Computed values

CuFeGaRhO5 (space group Cmc21); r2SCAN+U+rVV10; E(lowest collinear) − E(spin spiral): 0.0 meV per magnetic atom; deviation from collinearity of the nearest mutually rotated spins in the spin spiral: 0.00 deg; magnitude of the spin-spiral wave vector q: 0 ° per nm